| crystal | case | functional | remark | result |
|---|---|---|---|---|
| P21/c Hf0.5Zr0.5O2 co-doped with 3.12% Al and 3.12% Y on the cation sublattice, charge-compensated by vacancies on 1.56% of O sites | stress-free, Hf15Zr15AlYO63 SQS supercell, one configuration | DFT (LDA) | - | mean static relative permittivity at constant strain 18.5; lowest principal low-frequency permittivity at constant strain, electronic plus ionic 15.5; intermediate principal clamped static permittivity ε^S 19.4; highest principal static k value at fixed strain 20.5 |
| cation–anion co-doped tetragonal Hf0.5Zr0.5O2 (P42/nmc) with Ta on 3.12% of cation sites and N on 1.56% of anion sites | stress-free, Zr16Hf15TaO63N SQS supercell, one configuration | DFT-PBEsol | the same calculation in r2SCAN+rVV10 missed its lab check; functionals disagree widely | mean static relative permittivity at constant strain 69.5; lowest principal low-frequency permittivity at constant strain, electronic plus ionic 19.5; intermediate principal clamped static permittivity ε^S 84.6; highest principal static k value at fixed strain 104.5 |
| P42/nmc-phase ZrO2 whose cation sites are 12.5% Gd and whose O sites are 3.12% vacant, the vacancies compensating the dopant | epitaxially strained to the (001) plane of the polar phase at -2% biaxial strain, in its own lowest-energy orientation, single Zr28Gd4O62 SQS | r²SCAN+rVV10 | this method missed its lab check | mean static relative permittivity at constant strain 34.3; mechanically clamped static dielectric constant in the film's thickness direction, with the fourfold axis in that direction 25.6; lowest principal low-frequency permittivity at constant strain, electronic plus ionic 25.5; intermediate principal clamped static permittivity ε^S 35.3; highest principal static k value at fixed strain 42.3 |
| polar orthorhombic (Pca21) HfO2 with Sr on 3.12% of the cation sites and compensating vacancies on 1.56% of the O sites | (111) film at 0% biaxial strain, one quasi-random Hf31SrO63 cell | DFT-PBEsol | not checked against measurements | mean static relative permittivity at constant strain 22.4; out-of-plane static dielectric constant at fixed strain 22.7; direction-averaged optical permittivity 5.08; static dielectric constant for E ∥ a (long axis), clamped cell 20.2; low-frequency dielectric constant along [010], clamped cell 24.1; ε_cc(0) at fixed strain, c being the polar axis 22.9 |
| monoclinic (P21/c) ZrO2 with uncompensated vacancies on 1.56% of the O sites | stress-free, Zr32O63 cell | DFT-PBEsol | not checked against measurements | mean static relative permittivity at constant strain 20.7; direction-averaged optical permittivity 5.53; lowest principal low-frequency permittivity at constant strain, electronic plus ionic 16.8; intermediate principal clamped static permittivity ε^S 21.6; highest principal static k value at fixed strain 23.7 |
| P42/nmc-phase Hf0.5Zr0.5O2 whose cation sites are 12.5% Dy and whose O sites are 3.12% vacant, the vacancies compensating the dopant | stress-free, Hf14Zr14Dy4O62 SQS supercell, one configuration | r²SCAN+rVV10 | this method missed its lab check; the tetragonal cell is distorted, and is tetragonal only on average; nearer to cubic than to tetragonal | mean static relative permittivity at constant strain 29.7; lowest principal low-frequency permittivity at constant strain, electronic plus ionic 25.1; intermediate principal clamped static permittivity ε^S 31.1; highest principal static k value at fixed strain 32.8 |
| O-deficient orthorhombic Pca2_1 ZrO2 with uncompensated vacancies on 1.56% of the O sites | (001) thin film biaxially strained by +2%, Zr32O63 simulation cell | r²SCAN+rVV10 | not checked against measurements | mean static relative permittivity at constant strain 27.4; out-of-plane static dielectric constant at fixed strain 28.6; direction-averaged optical permittivity 5.28; static dielectric constant for E ∥ a (long axis), clamped cell 22.8; low-frequency dielectric constant along [010], clamped cell 30.8; ε_cc(0) at fixed strain, c being the polar axis 28.6 |
| rocksalt MgO with 4 Mg replaced by Ba in a supercell of 16 formula units | one quasi-random atomic arrangement, lattice vectors frozen at their stress-free values, symmetry P1, pseudo-cubic axes a, b, c from shortest to longest, one domain at 0 K | r²SCAN+rVV10 with PBEsol's Born charges and ε∞ | this method missed its lab check; the rock-salt cell is probably only metastable; the rock-salt cell is partly reconstructed; r2SCAN+rVV10 misses the rise in permittivity seen in real (Be,Mg)O films | average total (electronic + ionic) dielectric constant 14.6; a-axis static dielectric constant 17.2; zero-frequency dielectric constant for E ∥ b 12.5; static dielectric constant along c 14.3 |
| Ruddlesden–Popper (RP) compound Ca2ZrO4 | (001) film at 0% biaxial strain, space group Pbca, the ideal Ruddlesden-Popper cell's axes a ≤ b, single domain at 0 K and fixed strain | r²SCAN+rVV10 with PBEsol's Born charges and ε∞ | not checked against measurements | average total (electronic + ionic) dielectric constant 20.6; through-thickness static relative permittivity 14.7; a-axis static dielectric constant 23.6; zero-frequency dielectric constant for E ∥ b 23.6; static dielectric constant along c 14.7 |
| cerium-doped tetragonal-phase HfO2 (P42/nmc), doping level 6.25% of cation sites | epitaxially strained to the (001) plane of the polar phase at -1% biaxial strain, in its own lowest-energy orientation, single Hf30Ce2O64 SQS | DFT (LDA) | the same calculation in r2SCAN+rVV10 missed its lab check | mean static relative permittivity at constant strain 47.6; ε_⊥ at constant strain (4-fold axis in-plane) 62.9; lowest principal low-frequency permittivity at constant strain, electronic plus ionic 19.6; intermediate principal clamped static permittivity ε^S 60.2; highest principal static k value at fixed strain 62.9 |
| polar orthorhombic (Pca21) HfO2 with Be on 3.12% of the cation sites and compensating vacancies on 1.56% of the O sites | (001) film at -2% biaxial strain, one quasi-random Hf31BeO63 cell | DFT-PBEsol | not checked against measurements | mean static relative permittivity at constant strain 21.1; out-of-plane static dielectric constant at fixed strain 22.6; direction-averaged optical permittivity 5.07; static dielectric constant for E ∥ a (long axis), clamped cell 18.4; low-frequency dielectric constant along [010], clamped cell 22.4; ε_cc(0) at fixed strain, c being the polar axis 22.6 |
| tetragonal P42/nmc Hf0.5Zr0.5O2 | epitaxially strained to the (001) plane of the polar phase at +1% biaxial strain, in its own lowest-energy orientation, single Hf16Zr16O64 SQS | DFT (LDA) | the same calculation in r2SCAN+rVV10 missed its lab check; functionals disagree widely | mean static relative permittivity at constant strain 70.0; ε_⊥ at constant strain (4-fold axis in-plane) 90.4; lowest principal low-frequency permittivity at constant strain, electronic plus ionic 18.4; intermediate principal clamped static permittivity ε^S 90.2; highest principal static k value at fixed strain 101.3 |
| perovskite SrTiO3 with 2 Y for Ti and 1 O vacancy in 4 formula units | lowest arrangement found, stress-free, space group Pm, pseudocubic axes a ≤ b ≤ c, single domain at 0 K and fixed strain | DFT-PBEsol | the same calculation in r2SCAN+rVV10 missed its lab check; omits the quantum motion that keeps real SrTiO3 non-polar | average total (electronic + ionic) dielectric constant 21.6; a-axis static dielectric constant 25.4; zero-frequency dielectric constant for E ∥ b 22.6; static dielectric constant along c 16.9 |
| polar orthorhombic (Pca21) ZrO2 with Y on 6.25% of the cation sites, Ti on 3.12% of the cation sites and compensating vacancies on 1.56% of the O sites | stress-free, one quasi-random Zr29Y2TiO63 cell | DFT-HSE06 | - | mean static relative permittivity at constant strain 28.1; static dielectric constant for E ∥ a (long axis), clamped cell 21.2; low-frequency dielectric constant along [010], clamped cell 27.8; ε_cc(0) at fixed strain, c being the polar axis 35.3 |
| HfO2 in the polar orthorhombic Pca2_1 phase | (001) thin film under 0% biaxial strain | r²SCAN+rVV10 | not checked against measurements | mean static relative permittivity at constant strain 20.9; out-of-plane static dielectric constant at fixed strain 21.3; direction-averaged optical permittivity 4.73; static dielectric constant for E ∥ a (long axis), clamped cell 18.7; low-frequency dielectric constant along [010], clamped cell 22.8; ε_cc(0) at fixed strain, c being the polar axis 21.3 |
| monoclinic ZrO2, space group P21/c, with Ti substituted on 6.25% of the cation sublattice | epitaxially strained to the (001) plane of the polar phase at +3% biaxial strain, in its own lowest-energy orientation, single Zr30Ti2O64 SQS | DFT (LDA) | not checked against measurements | mean static relative permittivity at constant strain 20.7; clamped static ε_⊥ with the long axis and the twofold axis in-plane 23.4; direction-averaged optical permittivity 5.39; lowest principal low-frequency permittivity at constant strain, electronic plus ionic 17.2; intermediate principal clamped static permittivity ε^S 21.5; highest principal static k value at fixed strain 23.5 |
| rutile-type TiO2–GeO2 superlattice with (110) interfaces | 3 and 1 cation planes in turn, stress-free, space group Pmmm, the ideal rutile cell's axes a ≤ b, single domain at 0 K and fixed strain | DFT-PBEsol | the same calculation in r2SCAN+rVV10 missed its lab check; undoped rutile TiO2 comes out much too soft | average total (electronic + ionic) dielectric constant 316; static permittivity ε_⊥ perpendicular to the layers 56.6; a-axis static dielectric constant 92.4; zero-frequency dielectric constant for E ∥ b 92.4; static dielectric constant along c 760 |
| polar orthorhombic (Pca21) ZrO2 with Al on 6.25% of the cation sites and Ta on 6.25% of the cation sites | (001) film at 0% biaxial strain, one quasi-random Zr28Al2Ta2O64 cell | DFT (LDA) | not checked against measurements | mean static relative permittivity at constant strain 25.0; out-of-plane static dielectric constant at fixed strain 27.4; direction-averaged optical permittivity 5.45; static dielectric constant for E ∥ a (long axis), clamped cell 20.6; low-frequency dielectric constant along [010], clamped cell 26.9; ε_cc(0) at fixed strain, c being the polar axis 27.4 |
| monoclinic Hf0.5Zr0.5O2, space group P21/c, with Ge substituted on 3.12% of the cation sublattice | stress-free, Zr16Hf15GeO64 SQS supercell, one configuration | DFT-HSE06 | - | mean static relative permittivity at constant strain 18.3; lowest principal low-frequency permittivity at constant strain, electronic plus ionic 15.6; intermediate principal clamped static permittivity ε^S 18.7; highest principal static k value at fixed strain 20.6 |
| P42/nmc-phase Hf0.5Zr0.5O2 whose cation sites are 6.25% Sc and whose O sites are 1.56% vacant, the vacancies compensating the dopant | epitaxially strained to the (111) plane of the polar phase at +3% biaxial strain, in its own lowest-energy orientation, single Hf15Zr15Sc2O63 SQS | DFT-PBEsol | the same calculation in r2SCAN+rVV10 missed its lab check; the tetragonal cell is distorted, and is tetragonal only on average | mean static relative permittivity at constant strain 29.3; static ε^S_33 in the film frame, fourfold axis at ~55° to the film normal 24.6; lowest principal low-frequency permittivity at constant strain, electronic plus ionic 21.7; intermediate principal clamped static permittivity ε^S 28.2; highest principal static k value at fixed strain 37.9 |
| P42/nmc-phase ZrO2 whose cation sites are 3.12% Ca and whose O sites are 1.56% vacant, the vacancies compensating the dopant | epitaxially strained to the (111) plane of the polar phase at -2% biaxial strain, in its own lowest-energy orientation, single Zr31CaO63 SQS | DFT (LDA) | the same calculation in r2SCAN+rVV10 missed its lab check; functionals disagree widely | mean static relative permittivity at constant strain 37.9; static ε^S_33 in the film frame, fourfold axis at ~55° to the film normal 47.2; lowest principal low-frequency permittivity at constant strain, electronic plus ionic 21.5; intermediate principal clamped static permittivity ε^S 35.1; highest principal static k value at fixed strain 57.1 |
| germanium-doped tetragonal-phase ZrO2 (P42/nmc), doping level 6.25% of cation sites | epitaxially strained to the (111) plane of the polar phase at -3% biaxial strain, in its own lowest-energy orientation, single Zr30Ge2O64 SQS | DFT (LDA) | the same calculation in r2SCAN+rVV10 missed its lab check | mean static relative permittivity at constant strain 30.2; static ε^S_33 in the film frame, fourfold axis at ~55° to the film normal 35.1; lowest principal low-frequency permittivity at constant strain, electronic plus ionic 19.6; intermediate principal clamped static permittivity ε^S 30.6; highest principal static k value at fixed strain 40.5 |
| polar Pca2₁ phase of ZrO2 with 6.25 cat.% Y and compensating vacancies on 1.56% of O sites | (001)-oriented film at -1% biaxial strain, single Zr30Y2O63 special quasirandom structure | DFT-PBEsol | not checked against measurements | mean static relative permittivity at constant strain 25.7; out-of-plane static dielectric constant at fixed strain 28.7; direction-averaged optical permittivity 5.42; static dielectric constant for E ∥ a (long axis), clamped cell 21.6; low-frequency dielectric constant along [010], clamped cell 26.8; ε_cc(0) at fixed strain, c being the polar axis 28.7 |
| cation–anion co-doped tetragonal ZrO2 (P42/nmc) with Gd on 3.12% of cation sites and F on 1.56% of anion sites | stress-free, Zr31GdO63F SQS supercell, one configuration | DFT-r2SCAN | the same calculation in r2SCAN+rVV10 missed its lab check | mean static relative permittivity at constant strain 58.9; lowest principal low-frequency permittivity at constant strain, electronic plus ionic 18.3; intermediate principal clamped static permittivity ε^S 75.4; highest principal static k value at fixed strain 83.0 |